Computed values

Within HSE06, Al1 Mg2 Zn3 in #166 (biaxially strained by +1.6% in the (0001) plane) is found to have a lowest zone-center optical phonon frequency (negative if imaginary) of 67.29 1/cm. Ca1 Co2 Ge2 in #139 was studied in HSE06, where its lowest zone-center optical phonon frequency (negative if imaginary) equals 164.1 1/cm.